Calculated properties

Sb4O7 in P-1 | r2SCAN | m_e* (DOS) 1.5 mₑ | conduction band effective density of states N_c at 300 K 4.5e+19 cm^-3 | CB1–CB2 separation 0.32 eV | hole eff. mass 2.6 mₑ | hole DOS effective mass 2.9 mₑ | N_v at 300 K 1.3e+20 cm^-3